Calculated properties

reaction Me-amd* + O* → CH3NC(CH3)NCH2* + OH* on Ru(10-11), Me-amd: N,N'-dimethylacetamidinate; rev-vdW-DF2 (remark: this method missed its lab check); activation barrier from the separately adsorbed reactants 1.49 eV
CH* + O* → OH* + C* on the Mo(111) surface; RPBE//rev-vdW-DF2; activation barrier from the separately adsorbed reactants 0.71 eV
CHCHCHCHCHC* + O* → CCHCHCHCHC* + OH* on Rh(111); r2SCAN+rVV10//rev-vdW-DF2 (remark: the same calculation in rev-vdW-DF2 missed its lab check; the slab's lower magnetic state isn't used); activation barrier from the separately adsorbed reactants 1.44 eV
the reaction H2* + Cl* → HCl* + H* on Ir(111) precovered with 5.8 I per nm², 1.03 nm² cell; RPBE//rev-vdW-DF2 (remark: an adsorbed state may be short-lived; only a state on top of the layer, and a chemisorbed one may have been missed); activation barrier from the separately adsorbed reactants 0.71 eV